Computed values

r2SCAN predicts that CsPbTeF7 (Pmn21) has a net magnetization of 0.00 Bohr magnetons per atom.
optB86b-vdW predicts that InSbO4 (#18) has a net magnetization of 0.00 Bohr magnetons per atom.
r2SCAN predicts that calcium palladium antimonide (Ca5Pd2Sb) (#140) has a net magnetization of 0.00 Bohr magnetons per atom.
r2SCAN gives MgTeO4 (#65) a net magnetization of 0.00 Bohr magnetons per atom.
r2SCAN predicts that Al12CaSi4O27 (#147) has a net magnetization of 0.00 Bohr magnetons per atom.
r2SCAN predicts that terbium nickel antimonide (Tb5Ni2Sb) (#140) (remark: 4f moments left out) has a net magnetization of 0.00 Bohr magnetons per atom.
r2SCAN predicts that Sr3H10B2F2 (#2) has a net magnetization of 0.00 Bohr magnetons per atom.
r2SCAN gives LiZnVO4 (P4122) a net magnetization of 0.00 Bohr magnetons per atom.
LDA predicts that the Hf-Ti-Mo-Sn compound Hf12Ti9Mo4Sn15 (#193) has a net magnetization of 0.00 Bohr magnetons per atom.
r²SCAN+rVV10 gives Pb2TlCl4F3 (#12) a net magnetization of 0.00 Bohr magnetons per atom.
r2SCAN gives Er4Cu(C2O4)2(HPO3)4(OH)·7H2O (P1) (remark: 4f moments left out) a net magnetization of 0.00 Bohr magnetons per atom.
r²SCAN+rVV10 predicts that copper aluminum sulfide (CuAl5S8) (#216) has a net magnetization of 0.00 Bohr magnetons per atom.
r2SCAN gives the Zr-Pt-Al compound ZrPt5Al2 (#123) a net magnetization of 0.00 Bohr magnetons per atom.
r2SCAN gives the Rh-In-Sn compound Rh3In6Sn (#166) a net magnetization of 0.00 Bohr magnetons per atom.
r2SCAN gives the Mg-Pd compound MgPd2 (#62) a net magnetization of 0.00 Bohr magnetons per atom.
PBE gives the La-Ir-Al compound La2Ir3Al (#166) a net magnetization of 0.00 Bohr magnetons per atom.